Simulation summary

GW (G0W0 from r²SCAN) predicts that Se₂I (C2/m, #12) has a calculated E_g^dir of 1.467 eV.